Calculated properties

At the r2SCAN+rVV10 with HSE06 band edges level, the cubic CaO(100)/cubic Si(111) interface, coincidence cell 3 shows a valence offset (film less substrate) of -3.71 eV and a conduction offset (film less substrate) of 0.486 eV.

At the r2SCAN+rVV10 with HSE06 band edges level, C2/c Y2SiO5(10-1) on Pnma CaH2(001) shows a valence offset (film less substrate) of -1.62 eV and a conduction offset (film less substrate) of 0.811 eV.

According to r2SCAN+rVV10 with HSE06 band edges, the rhombohedral Ga2O3(01-12)/tetragonal BaSe3(001) interface, coincidence cell 2 has a valence offset (film less substrate) of -2.05 eV and a conduction offset (film less substrate) of 0.727 eV.

At the r2SCAN+rVV10 with HSE06 band edges level, the cubic NbFeSb(110)/cubic LiZnN(110) interface shows a valence offset (film less substrate) of 1.24 eV and a conduction offset (film less substrate) of 0.600 eV.

According to r2SCAN+rVV10 with HSE06 band edges, R-3m Sr3P2O8(01-15) on P-3m1 SrZn2As2(10-11) has a valence offset (film less substrate) of -4.51 eV and a conduction offset (film less substrate) of 1.93 eV.

At the r2SCAN+rVV10 with HSE06 band edges level, the cubic CoAl2O4(110)/cubic Cu3VSe4(110) interface shows a valence offset (film less substrate) of -0.792 eV and a conduction offset (film less substrate) of 2.60 eV.

At the r2SCAN+rVV10 with HSE06 band edges level, the cubic Cu3TaTe4(100)/cubic NaBr(100) interface shows a valence offset (film less substrate) of 2.43 eV and a conduction offset (film less substrate) of -1.28 eV.

At the r2SCAN+rVV10 with HSE06 band edges level, the cubic Ca2Nb2O7(110)/cubic CdSe(110) interface shows a valence offset (film less substrate) of -0.614 eV and a conduction offset (film less substrate) of 0.922 eV.

According to r2SCAN+rVV10 with HSE06 band edges, the trigonal ZrS2(0001)/cubic Rb2SnCl6(111) interface has a valence offset (film less substrate) of 1.14 eV and a conduction offset (film less substrate) of -0.960 eV.

At the r2SCAN+rVV10 with HSE06 band edges level, the tetragonal MgF2(110)/cubic BaSnO3(110) interface, coincidence cell 3 shows a valence offset (film less substrate) of -2.19 eV and a conduction offset (film less substrate) of 4.86 eV.

At the r2SCAN+rVV10 with HSE06 band edges level, the tetragonal ZnAl2Se4(100)/SiO2(110) (I-42d) interface, coincidence cell 2 shows a valence offset (film less substrate) of 2.75 eV and a conduction offset (film less substrate) of -1.85 eV.

At the r2SCAN+rVV10 with HSE06 band edges level, the cubic K2O(110)/tetragonal BaTiO3(110) interface, coincidence cell 3 shows a valence offset (film less substrate) of 2.32 eV and a conduction offset (film less substrate) of 2.26 eV.